formula	space group	case	method	result
Cu₂GaAlOSe₃	P1	using the Cu₂InAlOSe₃ cell parameters	r2SCAN	mean distance to the nearest neighbour 2.099 Å; mean distance from the Ga site to its first shell of neighbours 1.879 Å
AuIrS₂	R3̄m	-	PET-OMat-S (machine-learned potential)	volume 19.6 Å³/atom
NiAs-type titanium(II) selenide	P6₃/mmc	(112̄0)-plane biaxial strain: +2%	PBEsol	density of states within about 0.2 eV of the Fermi level 0.524 states/eV per atom; energy relative to the unstrained cell 9.841 meV/atom; mean in-plane stress, positive in tension 4.840 GPa
IrSbTe	Pca2₁	-	PBEsol	shear modulus (Hill average) 84.19 GPa; Young's modulus (Hill average) 210.2 GPa; Poisson's ratio (Hill average) 0.248; longitudinal speed of sound in a polycrystal 4.743 km/s; transverse speed of sound in a polycrystal 2.745 km/s